Crystal  Symmetry  Method  Volume per atom [Å^3/atom]
LiYCu2P2  P-3m1, No. 164  r2SCAN  15.0
GdHg2Tl  Fm-3m, No. 225  r2SCAN  25.0
BaNb5O8  P4/m, No. 83  r2SCAN  12.9
NaBiGe2O6  R3, No. 146  r2SCAN  10.6